Simulation summary

## low-density amorphous InGaZnO$_{4}$ (5.24 g/cm³), O atom (bonded to 1 In, 1 Ga and 2 Zn at 1.85 to 2.11 Å), defect-free, quenched sample 1
r2SCAN meta-GGA results
remark: such values missed their lab check; a learned potential made the glass
¹⁷O quadrupole coupling constant (C_Q): 3.03 MHz
quadrupolar asymmetry: 0.58

## pristine Ru(0001), N atom (bonded to 2 N, and to Ru of the surface) of intact adsorbed benzotriazole, coverage 0.99 per nm²
r2SCAN+rVV10 results
min. N-N bond distance: 1.37 Å
longest N–N bond length: 1.50 Å
N–Ru bond length to the surface: 2.11 Å
z − z(top heavy atom of the adsorbate-free surface): 2.0 Å

## dimerized Si(100) (2×1) fully covered by OH/H pairs, one per dimer, with the OH groups in line along one side of the row, C atom (in C4H8O; bonded to 2 H and 2 C; one of 2 alike) of reacted butanal (inserted into a surface Si-Si bond), coverage 0.85 per nm²
r2SCAN ΔSCF on r2SCAN+rVV10 geometries results
remark: not checked against measurements; other products may be lower
core-level C 1s binding-energy shift (relative to C bonded to 2 H and 2 C in gaseous butanal, 1.52 and 1.52 Å from its heavy neighbours): -1.40 eV
initial-state part of the C 1s shift (relative to C bonded to 2 H and 2 C in gaseous butanal, 1.52 and 1.52 Å from its heavy neighbours): -0.06 eV
final-state (screening) part of the C 1s shift (relative to C bonded to 2 H and 2 C in gaseous butanal, 1.52 and 1.52 Å from its heavy neighbours): -1.34 eV

## OH-terminated α-cristobalite SiO$_{2}$(101) bearing 4.9 single Si–OH groups per square nanometer, surface O atom (bonded to H and Si, and to Al of the adsorbate; level with the adsorbate-free surface's top heavy atom) beside the adsorbed product of the step O-AlCl2* + H2O → O-AlCl(OH)* + HCl (earlier: AlCl3 monomer binds at O-H and loses Cl as HCl), coverage 0.61 per nm²
HSE06 ΔSCF on r2SCAN+rVV10 geometries results
remark: its lab check passed, but had no case like this; the product may have lower forms
binding energy E$_{b}$ of the oxygen 1s level with respect to the vacuum level of the surface without adsorbates (calibrated to one measured line): 540.33 eV
O 1s relative binding energy (substrate line set to zero): 2.38 eV

## Sc-doped rutile TiO$_{2}$ with 1 Sc replacing Ti and 1 interstitial Li per 8 formula units, lowest arrangement found, stress-free, space group P-1, the ideal rutile cell's axes a ≤ b, single domain at 0 K and fixed strain
DFT-LDA results
remark: the same calculation in r2SCAN+rVV10 missed its lab check; functionals disagree on whether it's polar; undoped rutile TiO2 comes out much too soft
large-signal permittivity along c over ±1 MV/cm: 130
electric-field-induced polarisation in the c direction at 1 MV/cm: 11.45 μC/cm²
energy storage density at 1 MV/cm along c: 5.38 J/cm³

## 4H-SiC (space group No. 186), cobalt on the carbon site, on the 2a site with 4 Si neighbours at a mean 1.89 Å
HSE06 hybrid DFT results
remark: a charge may not be stable; this method missed its lab check on levels
zero-phonon line energy E$_{ZPL}$ for capture of a hole by the defect with charge 0: 2.28 eV
Franck-Condon shift d$_{FC}$ for capture of a hole by a center of charge 0: 0.58 eV
average vibrational quantum for hole capture by a center of charge 0: 59 meV
lower bound on the Huang–Rhys factor S for hole capture in charge state 0: 9.9
ΔE$_{b}$ (classical, nonradiative hole capture, q = 0): 1.25 eV
emission peak energy for radiative hole capture in charge state 0: 1.71 eV

## the gas-phase dissociation HfMe(NMe2)2⁻ → Hf(NMe2)2 + CH3⁻
ωB97M-V//ωB97X-D3(BJ) results
remark: not checked against measurements
0 K dissociation energy: 3.03 eV

## Pbcn-phase HfO$_{2}$, stress-free
HSE06 on r2SCAN+rVV10 geometries results
remark: not checked against measurements
highest occupied level relative to that of the polar Pca2_1 phase, aligned at the anions: -0.39 eV
conduction-band offset relative to the polar Pca21 phase (anion-aligned): 0.00 eV

## a-In–Ga–Zn–O with cation ratio In:Ga:Zn = 3:1:1, In atom (neighbours O at 2.12, 2.18, 2.19, 2.23, 2.25 and 2.30 Å; nearest metal Zn at 3.10 Å; 4.81 Å from the defect) at an O vacancy (charge +1; the missing O was bonded to 1 In and 3 Zn; nearest metals In at 2.1 Å, Zn at 2.2 Å, Zn at 2.5 Å, Zn at 2.7 Å and Zn at 3.3 Å)
LAK on r2SCAN geometries results
remark: not checked against measurements; a learned potential made the glass; it may ionize in a larger cell; the isotropic part lacks core polarization; this form is never the stable one in HSE06
isotropic part of the ¹¹⁵In hyperfine tensor: 147 MHz
smallest-magnitude principal value of the ¹¹⁵In hyperfine tensor: 145 MHz
¹¹⁵In hyperfine coupling tensor principal component (intermediate in magnitude): 145 MHz
largest-magnitude eigenvalue of the In-115 hyperfine matrix: 150 MHz

## dissociation step *CH$_{2}$C → *CH$_{2}$ + *C on the (110) facet of Mo
harmonic transition-state theory on rev-vdW-DF2 results
remark: this method missed its lab check on barriers
log₁₀ of the forward rate constant k$_{f}$ (s⁻¹) at 200 °C: 1.1
log₁₀ of the forward rate constant k$_{f}$ (s⁻¹) at 300 °C: 3.2
log₁₀ of the forward rate constant k$_{f}$ (s⁻¹) at 400 °C: 4.7
log10 of the backward rate constant in site⁻¹ s⁻¹ at 300 °C and unit coverages: 0.4

## InEt3 adsorbed on hydroxylated wurtzite ZnO(0001), with 5.6 bridging OH per nm², coverage 0.92 per nm², intact
r2SCAN+rVV10 results
remark: the slab has an unscreened polarization field; at best metastable, as a reacted form is lower in r2SCAN+rVV10; a bond of the surface opens
net Bader charge of the adsorbate: -0.11 e
vacuum level shift ΔE$_{vac}$ due to adsorption: 1.32 eV

## Cl* on clean InP(110), coverage 0.68 per nm²
r2SCAN+rVV10 results
net Bader charge of the adsorbate: -0.64 e
vacuum level shift ΔE$_{vac}$ due to adsorption: 0.36 eV
absolute Hirshfeld spin moment of the adsorbate: 0.00 μB

## an isolated pair of neutral H and In atoms, lowest electronic state found
scalar-relativistic r2SCAN results
excitation energy from the lowest to the next electron configuration found at 0.05 Å: 0.13 eV
excitation energy from the lowest to the next electron configuration found at 0.07 Å: 0.14 eV
excitation energy from the lowest to the next electron configuration found at 0.1 Å: 0.21 eV
excitation energy from the lowest to the next electron configuration found at 0.125 Å: 0.25 eV
excitation energy from the lowest to the next electron configuration found at 0.15 Å: 0.26 eV
excitation energy from the lowest to the next electron configuration found at 0.2 Å: 0.28 eV

## (100)-(2×1) Si$_{0.5}$Ge$_{0.5}$ with one Cl on each dimer atom, etch step (*Ge)(*GeCl)(*Si)SiCl + HCl(g) → (*GeCl)(*Si)SiCl2 + *GeH (HCl breaking the Si-Ge back bond), 1.22 nm² cell
transition-state theory on ωB97M-V//r2SCAN+rVV10 results
remark: r2SCAN+rVV10 missed its lab check on barriers; one random arrangement of the alloy
log10 of the rate per vacant site in s⁻¹ for barrier crossing from the gas phase, 1 Torr and 25 °C: -24.5
log10 of the rate per vacant site in s⁻¹ for barrier crossing from the gas phase, 1 Torr and 250 °C: -12.8
log10 of the rate per vacant site in s⁻¹ for barrier crossing from the gas phase, 1 Torr and 600 °C: -6.4
base-10 logarithm of the forward rate constant in s⁻¹ at 25 °C, with the adsorbed state as the initial state: -17.9